## reaction Ir(EtCp)(cod)* → Ir(EtCp)* + cod* on Ir(211) precovered with 7.7 O per nm², 1.82 nm² cell, cod: 1,5-cyclooctadiene
harmonic transition-state theory on r2SCAN+rVV10//rev-vdW-DF2 results
remark: the same calculation in rev-vdW-DF2 missed its lab check on clean surfaces' barriers; any barrier to entering the layer is left out; may be too fast, as any rise to the separated fragments isn't counted
log10 of the reaction probability per collision from the gas (300 °C, if the layer doesn't block it): 0.0

## monoclinic HfO2 [P2_1/c], (H_i–V_O) defect complex, 3-fold Hf-coordinated O site, mean distance 2.08 Å, total magnetic moment 0 μB for q = +3 and 1 μB for q = +2
HISS results
remark: one charge is never the lowest (negative U); the pair isn't bound at some charges; the host also self-traps holes; such values missed their lab check
vertical emission energy if radiative (hole capture at charge +2): 2.78 eV
vertical photoionization energy (hole release from charge +3): 5.49 eV